Calculations on the etch step (*Ge)2(*GeH)Ge(SH) + HCl(g) → (*Ge)2(*GeH)GeCl + H2S(g) (HCl replacing SH) on slab of Ge(100)-(2×1) with one SH and one H bonded to every dimer, SH lining one side of the row and H the other (at the Ge whose 2.27 Å bond ruptures, initially bound to S at 2.27 Å and to Ge at 2.45, 2.46 and 2.51 Å, lateral cell area 1.28 nm²) with r²SCAN+rVV10 yield a Ge-Cl distance at the transition state (a bond that the reaction forms) of 2.63 Å, a S-H distance at the transition state (a bond that the reaction forms) of 1.35 Å, a chlorine–hydrogen separation in the transition state for the bond that breaks of 2.53 angstrom and a germanium–sulfur separation in the transition state for the bond that breaks of 2.53 angstrom.